[DD-PBE0 on r²SCAN geometries] interstitial K in amorphous La₂O₃, Fermi level at mid-gap (remark: not checked against measurements; a learned potential made the glass): energetically favored charge state = 1 e
[r²SCAN+rVV10 on r²SCAN geometries] an extra Al atom in amorphous Na2Si2O5, Fermi level at mid-gap (remark: not checked against measurements; a learned potential made the glass): energetically favored charge state = 3 e
[HSE06 on r²SCAN geometries] surplus Al atom in BPSG with three B and two P atoms per 14 Si atoms, Fermi level at mid-gap (remark: not checked against measurements; the glass is a bond-switching model): energetically favored charge state = 1 e
[PBEsol on r²SCAN geometries] an extra Ca atom in amorphous AlN, Fermi level at mid-gap (remark: not checked against measurements; a learned potential made the glass): energetically favored charge state = 2 e
[HSE06 on r²SCAN geometries] SiC (P63mc), Ni on Si's site at the Si core of the basal 90° Shockley partial, 4H polytype, Burgers vector 1/3⟨1-100⟩, line along ⟨11-20⟩, glide plane (0001), core structure: glide set, with the double-period reconstruction, one defect per 12.3 Å of line (remark: not checked against measurements): thermodynamically stable defect charge state at the core, midgap Fermi level = -1 e, ground-state charge of the defect in bulk material away from the dislocation, EF at the middle of the band gap = -1 e, core-site defect level (+2/0) above bulk Ev = 0.92 eV, core-site defect level (0/-1) above bulk Ev = 1.55 eV, +1/0 charge-state transition energy in the bulk crystal, away from the dislocation, referenced to the bulk valence band edge = 0.40 eV, 0/-1 charge-state transition energy in the bulk crystal, away from the dislocation, referenced to the bulk valence band edge = 0.82 eV
[HSE06 on r²SCAN geometries] Al_i in a-SiBCN:H (8% H), Fermi level at mid-gap (remark: not checked against measurements; the glass is a bond-switching model; the guest binds to a flaw of the glass in some cells): energetically favored charge state = 1 e
[r²SCAN] an extra Ga atom in amorphous silicon oxycarbide with 9% C and no H, Fermi level at mid-gap (remark: not checked against measurements; the glass is a bond-switching model): energetically favored charge state = 1 e
[DD-PBE0 on r²SCAN geometries] interstitial In in amorphous Si₂N₂O, Fermi level at mid-gap (remark: not checked against measurements; a learned potential made the glass): energetically favored charge state = 1 e
[DD-PBE0 on r²SCAN geometries] interstitial Cu in amorphous La₂Hf₂O₇, Fermi level at mid-gap (remark: not checked against measurements; a learned potential made the glass): energetically favored charge state = 1 e
[HSE06 on r²SCAN geometries] Si (Fd-3m), interstitial S at the 90° Shockley partial, Burgers vector 1/6⟨112⟩, line along ⟨110⟩, glide plane (111), core structure: glide set, with the double-period reconstruction, one defect per 15.4 Å of line (remark: not checked against measurements): thermodynamically stable defect charge state at the core, midgap Fermi level = 0.00 e, ground-state charge of the defect in bulk material away from the dislocation, EF at the middle of the band gap = 0.00 e
[HSE06 on r²SCAN geometries] interstitial Li in amorphous Nb₂O₅, Fermi level at mid-gap (remark: not checked against measurements; a learned potential made the glass): energetically favored charge state = 1 e
[DD-PBE0 on r²SCAN geometries] interstitial Na in amorphous TeO₂, Fermi level at mid-gap (remark: not checked against measurements; a learned potential made the glass): energetically favored charge state = 1 e
[r²SCAN+rVV10 on r²SCAN geometries] one Pb atom dissolved in the fluorosilicate dielectric (SiOF) with 7% F, Fermi level at mid-gap (remark: not checked against measurements; the glass is a bond-switching model): energetically favored charge state = 1 e
[DD-PBE0 on r²SCAN geometries] interstitial Li in amorphous Zr₂Al₂O₇, Fermi level at mid-gap (remark: not checked against measurements; a learned potential made the glass): energetically favored charge state = 1 e
[r²SCAN] an extra Cu atom in amorphous Ge2As3Se5, Fermi level at mid-gap (remark: not checked against measurements; a learned potential made the glass; the guest binds to a flaw of the glass in some cells): energetically favored charge state = 1 e
[HSE06 on r²SCAN geometries] interstitial Sr in amorphous SiO₂, Fermi level at mid-gap (remark: not checked against measurements; a learned potential made the glass): energetically favored charge state = 2 e
[DD-PBE0 on r²SCAN geometries] an extra Co atom in amorphous GeSe2, Fermi level at mid-gap (remark: not checked against measurements; a learned potential made the glass; the guest binds to a flaw of the glass in some cells): energetically favored charge state = 0.00 e
[HSE06 on r²SCAN geometries] interstitial Cu in amorphous InGaZnO₄, Fermi level at mid-gap (remark: not checked against measurements; a learned potential made the glass): energetically favored charge state = 2 e
[PBEsol on r²SCAN geometries] an extra Sb atom in hydrogenated amorphous silicon carbonitride (SiCN:H) with 39% H, Fermi level at mid-gap (remark: not checked against measurements; the glass is a bond-switching model): energetically favored charge state = 0.00 e
[HSE06 on r²SCAN geometries] Ge (Fd-3m), interstitial Li at the 90° Shockley partial, Burgers vector 1/6⟨112⟩, line along ⟨110⟩, glide plane (111), core structure: glide set, with the double-period reconstruction, one defect per 16.1 Å of line (remark: not checked against measurements; an electronic state is unsure): thermodynamically stable defect charge state at the core, midgap Fermi level = 1 e, ground-state charge of the defect in bulk material away from the dislocation, EF at the middle of the band gap = 1 e
[PBEsol on r²SCAN geometries] extra Mo atom in organosilicate glass (SiCOH) with CH₂ as a quarter of its bridges, Fermi level at mid-gap (remark: not checked against measurements; the glass is a bond-switching model; no lower charge was tried; this method may prefer other sites): energetically favored charge state = 0.00 e
[DD-PBE0 on r²SCAN geometries] interstitial Al in amorphous Al₂O₃, Fermi level at mid-gap (remark: not checked against measurements; a learned potential made the glass): energetically favored charge state = 3 e